Within r2SCAN meta-GGA, ScIn₃Bi₂O₄ (Amm2) (remark: doubtful: the cell and its end members may not have kept one structure) is found to have an excess enthalpy over a mechanical mixture of I4/mmm Sc₂BiO₂ and I4/mmm In₂BiO₂ of 4.972 meV/atom.